{"compound": "Li2MgSiS4", "space_group": "#82", "method": "GGA-PBEsol", "atomic volume [A^3/atom]": 20.2}
{"compound": "Ba3In2As2P2", "space_group": "#8", "system": "+1.5% (001) biaxial strain", "method": "HSE", "calculated lowest direct bandgap [eV]": 1.129, "energy relative to the unstrained structure [meV atom⁻¹]": 2.037, "mean in-plane stress (negative in compression) [GPa]": 0.690}
{"compound": "GeBi2S2Te2", "space_group": "Imm2", "method": "vdW-DF-cx", "atomic volume [A^3/atom]": 29.9}
{"compound": "YSc5AlN7", "space_group": "#160", "method": "r²SCAN", "atomic volume [A^3/atom]": 11.4}
{"compound": "NbPtSSe3", "space_group": "#156", "method": "rVV10", "C33 [GPa]": 40.05, "C44 [GPa]": 14.37, "Poisson's ratio (Voigt–Reuss–Hill average)": 0.268}
{"compound": "Pd8Sn3", "space_group": "#12", "system": "+4.5% [100] uniaxial strain", "method": "r2SCAN+D3(BJ)-ATM", "energy relative to the unstrained structure [meV atom⁻¹]": 6.772, "applied uniaxial stress (σ > 0 for tension) [GPa]": 3.090}
{"compound": "LaTa2Ge2", "space_group": "I4/mmm", "method": "PET-OMAD-S (machine-learned potential)", "incompressibility [GPa]": 112}
{"compound": "Hf3Si3N8", "space_group": "#146", "method": "PET-OMat-S (machine-learned potential)", "frequency of the lowest Γ-point optical mode (negative values denote imaginary frequencies) [1/cm]": 85.64}